DFT results

PBEsol gives a Rh dopant on a Ni site (RhNi) (next to 4 Ni and 8 Ru) in Ru3CoNi4 (space group P2/m) (1/16 substitution) a ΔE_sub of 0.12 eV.

MACE-MPA-0 (machine-learned potential) gives a Zn dopant on a Li site (ZnLi) (9-fold site) in hexagonal Li3P (+2% biaxial strain in the (0001) plane, 1/54 doping) a ΔE_sub of 0.37 eV.

PET-OMat-S (machine-learned potential) gives Ga substituting for Ge (site 3 of 3) in Sn2Ge3Si3 (space group P3m1) (1 in 12) a ΔE_sub of 0.17 eV.

PET-OMat-S (machine-learned potential) predicts that a Ni dopant on a Mn site (NiMn) (next to 2 Mn and 6 Te) in Mn3PdTe4 (space group C2/m) (1/12 substitution) has a ΔE_sub of -0.01 eV.

PBE gives a Bi dopant on a Pd site (BiPd) in Ag2PdO2 (space group C2/m) (1/7 substitution) a ΔE_sub of -0.24 eV.

r²SCAN gives a Sb dopant on a Si site (SbSi) in chalcopyrite ZnSiAs2 (1/8 substitution) a ΔE_sub of 1.64 eV.

MACE-MPA-0 (machine-learned potential) gives a Zn dopant on a Mg site (ZnMg) in spinel MgRh2O4 (space group Fd-3m) (1/4 substitution) a ΔE_sub of 2.42 eV.

PBE gives a P dopant on a Se site (PSe) in ordered PbS0.5Se0.5 (space group R-3m) (1/7 substitution) a ΔE_sub of 1.48 eV.

LDA predicts that Sb substituting for Cd in CdZn3Se4 (space group P-43m) (1 in 4) (remark: doubtful: it includes the strain energy of another functional's geometry) has a ΔE_sub of 3.03 eV.

PET-OMAD-S (machine-learned potential) predicts that In substituting for Si (site 1 of 5) in Ge7Si5 (space group P3m1) (1 in 15) has a ΔE_sub of 0.80 eV.

r²SCAN gives Ti substituting for Nb (site 2 of 4) in TaNb3Sb4 (space group Cm) (1 in 12) (remark: doubtful: it includes the strain energy of another functional's geometry) a ΔE_sub of -0.48 eV.

PET-OMAD-S (machine-learned potential) predicts that a Pb dopant on an As site (PbAs) in Pt5CdAs (space group P4/mmm) (1/4 substitution) has a ΔE_sub of 1.74 eV.

MACE-MPA-0 (machine-learned potential) gives Cl substituting for C in TaVC (space group P3m1) (1 in 9) a ΔE_sub of 2.94 eV.

PBEsol predicts that a Ga dopant on a Cu site (GaCu) in CaCuH3 (space group Pm-3m) (1/8 substitution) has a ΔE_sub of 2.01 eV.

r²SCAN+D3(BJ) gives Sb substituting for Se (site 5 of 7) in Al8Se7S (space group Pm) (1 in 14) a ΔE_sub of 3.04 eV.

TPSS gives O substituting for N in zinc-blende GaN (space group F-43m) (1 in 16) (remark: doubtful: it includes the strain energy of another functional's geometry) a ΔE_sub of -1.05 eV.